Calculated properties

non-spin-polarized r2SCAN+rVV10//rev-vdW-DF2 gives bond scission in Ta(CH3O)2* to give Ta(CH3O)* and CH3O* on the Al3Ta(110) facet (remark: the same calculation in rev-vdW-DF2 missed its lab check; these minima needn't be the lowest) a forward barrier from the local minimum just before the transition state of 0.076 eV and a reverse barrier from the local minimum just after the transition state of 0.111 eV.